Simulation summary

Crystal & Space group & System & Theory & EA [eV] & experimental value \\
\hline
In2GaAsSb2 & Imm2 & (010) surface, 13.5 Å film & HSE06 & 4.3 & - \\
tantalum oxide Ta$_2$O$_5$ & Cmmm, no. 65 & (010) slab, 6.5 Å thick layer & LDA & 4.1 & Ta2O5 (phase not stated): electron affinity = 3.3 eV \\